cubic Al5CuSe8 in No. 216 by r²SCAN → E_form -0.91 eV/atom